Computed values

formula  space group  method  ΔHf [eV per atom]
TiNb3O6  R-3  r2SCAN+U  -2.84
Ac4N3  R-3m  r2SCAN+D4  -1.18